{"compound": "HfTi3Si3Ge", "space_group": "Pm", "system": "+2% uniaxial strain along [001]", "method": "PBE", "electronic DOS in a window of about ±0.2 eV centered on the Fermi energy [states/eV per atom]": 0.331, "energy relative to the unstrained structure [meV atom⁻¹]": 2.945, "uniaxial stress (tension positive) [GPa]": 2.955}
{"compound": "C15 MgZn2", "space_group": "Fd-3m", "system": "started as Fd-3m", "method": "r2SCAN", "electronic DOS in a window of about ±0.2 eV centered on the Fermi energy [states/eV per atom]": 0.207}
{"compound": "L11 PtCu", "space_group": "R-3m", "system": "-1% uniaxial strain along [0001]", "method": "optB86b-vdW", "electronic DOS in a window of about ±0.2 eV centered on the Fermi energy [states/eV per atom]": 0.438, "average Fermi velocity [10⁵ m/s]": 7.176}
{"compound": "indium bismuthide (InBi)", "space_group": "P4/nmm", "system": "+2.4% uniaxial deformation along [001], cell otherwise fixed", "method": "r2SCAN+D3(BJ)", "electronic DOS in a window of about ±0.2 eV centered on the Fermi energy [states/eV per atom]": 0.251}